DFT results

At the r2SCAN level, CsKMg2Sb2 (space group P4mm) shows a theoretical electronic band gap of 1.49 eV.